First-principles data

* Ba₂Sr₄La₃W₆N₁₈ (space group #71): r²SCAN calculated Eg 0.00 eV
* Na₃Al₂(PO₄)₃ (space group #230): HSE06 calculated Eg 7.55 eV
* AlTi₃O₈ (space group #12): r2SCAN+U calculated Eg 0.00 eV
* InS (space group #194): HSE06 calculated Eg 1.70 eV; vs experimental value: InS (orthorhombic, Pnnm): band gap = 1.9 eV
* Fr3SbTe3 (space group C2/c): r2SCAN+D4 calculated Eg 1.33 eV
* KZn₄P₃ (space group #63): HSE06 calculated Eg 1.23 eV
* LiZnAsS₄ (space group #82): r2SCAN+rVV10 calculated Eg 2.24 eV
* HgBe₃Te₄ (space group #115): G0W0 with spin-orbit coupling calculated Eg 1.60 eV
* La₃ZrSb₅ (space group #193): r2SCAN+rVV10 calculated Eg 0.00 eV
* SnGe₆Si (space group #111): HSE06 calculated Eg 0.39 eV
* Ni₇Si (space group #123): r²SCAN calculated Eg 0.00 eV
* Ti₃H (space group #160): r²SCAN calculated Eg 0.00 eV
* V₃WRe₅Al (space group #139): r²SCAN calculated Eg 0.00 eV
* Ca₃Mn₃SnO₈ (space group #166): HSE06 calculated Eg 3.41 eV
* CsKNaBP₂ (space group #129): HSE06 calculated Eg 2.64 eV
* SiNH (space group #160): HSE06 calculated Eg 4.75 eV